Simulation summary

Calculations on La₂AuSn₃ (Fmmm) with r2SCAN yield a hyperbolic bandwidth of 0.00 eV and a mean imaginary part of the interband dielectric function from 800 to 2500 nm of 30.
With r2SCAN, we obtain for MgAg₂ (Cmcm) a mean Mg Bader volume of 6.2 Å³ and a mean Ag Bader volume of 23.4 Å³.
With r2SCAN+rVV10 shifted to the HSE06 gap, we obtain for BaCa₂GeBr₈ (P2/m) an energy at which direct absorption first reaches 1 per micrometre of 3.99 eV, a calculated absorption onset relative to the band gap of 0.01 eV, an energy at which direct absorption first reaches 10 per micrometre of 4.31 eV, a direct absorption coefficient at 589 nm of 0.00 per μm and an ideal solar cell efficiency for a 0.5 μm thick absorber with direct absorption only of 0.0 %.
With r2SCAN, we obtain for Pd₅Pt₆Ag (Immm) (remark: metallic, and in good metals electrons carry most of the heat) a B/G of 3.79, a longitudinal sound velocity vL of 4.19 km s⁻¹, a transverse sound velocity of 1.85 km s⁻¹, an average elastic wave velocity vm of 2.09 km s⁻¹, a θ_Debye of 251 K and a minimum lattice contribution to the thermal conductivity of 0.71 W/(m·K).
Calculations on Ca₂Pd₄Zn₅ (Fmmm) with r2SCAN yield an electric field gradient (EFG) Vzz at calcium nuclei of 4.47 ×10²¹ V/m², an EFG asymmetry parameter η at the Ca site of 0.03, an abs(CQ) for Ca of 4.41 MHz, a highest NQR transition frequency for Ca of 0.945 MHz, an electric field gradient (EFG) Vzz at palladium nuclei of 1.51 ×10²¹ V/m² and an EFG asymmetry parameter η at the Pd site of 0.80.
Calculations on VW₂B₂ (P4/mbm) with r2SCAN yield a mean V Bader volume of 8.9 Å³, a mean W Bader volume of 13.6 Å³ and a mean B Bader volume of 9.0 Å³.
Calculations on NH₄PH₂Se₂ (Cmme) with r2SCAN+rVV10 yield an atomic volume of 13.7 Å3/atom.
With r2SCAN, we obtain for ordered Sr₀.₅Ca₀.₅Al₂ (F4̄3m) a Sr-4d N(EF) per eV per Sr atom of 0.43, a Ca-3d N(EF) per eV per Ca atom of 0.38 and an Al-3p N(EF) per eV per Al atom of 0.35.
With r2SCAN+rVV10, we obtain for K₂Cd₃Br₈ (C2/m) a calculated bandgap energy of 3.52 eV.
Calculations on LaTiN₂ (Pmmn) with r2SCAN yield a mean La Bader volume of 19.7 Å³, a mean Ti Bader volume of 8.2 Å³ and a mean N Bader volume of 14.0 Å³.
With r2SCAN with spin–orbit coupling, we obtain for CsZn₄As₃ (P4/mmm) a valence-band spin-splitting energy of 0.00 meV, a linear-in-k valence-band spin-splitting parameter of 0.00 eV Å, a conduction-band spin splitting Δc of 0.00 meV and a conduction-band spin-splitting coefficient α of 0.00 eV Å.
Calculations on Cu₂CdGeTe₂S₂ (C2) with r2SCAN yield a stiffness matrix element C44 of 34.6 GPa, a stiffness matrix element C55 of 23.0 GPa, a stiffness matrix element C66 of 37.0 GPa, a stiffness matrix element C15 of -10.5 GPa, a stiffness matrix element C25 of 1.6 GPa and a stiffness matrix element C35 of 7.8 GPa.
With r2SCAN, we obtain for AgPbF₆ (P1̄) a mean Ag Bader volume of 15.2 Å³, a mean Pb Bader volume of 13.2 Å³ and a mean F Bader volume of 15.6 Å³.
With r2SCAN, we obtain for TiPd₉Te₂ (P4/mmm) an ε2^inter(3 eV) of 17 and an ε2^inter(5 eV) of 7.2.
Calculations on Rh₄CuGa₅ (P4/mmm) with r2SCAN yield a bare intraband plasma frequency ħω_p of 4.21 eV, a lowest plasmon energy of 19.22 eV, a LSPR quality factor −ε′/ε″ (λ = 633 nm) of 0.07, a solar absorptance of an opaque sample of 41 %, a fraction of daylight transmitted by a 10-nm-thick film of 26 % and a hyperbolic bandwidth of 0.00 eV.
Calculations on Hf3TiZn2 (P4/mmm) with r2SCAN yield an electron occupation of the 5d subshell per hafnium atom of 3.4, a band center ε_5d − EF of occupied Hf states of -1.65 eV, an electron occupation of the 3d subshell per titanium atom of 2.9, a band center ε_3d − EF of occupied Ti states of -1.06 eV, an electron occupation of the 3d subshell per zinc atom of 9.9 and a band center ε_3d − EF of occupied Zn states of -7.26 eV.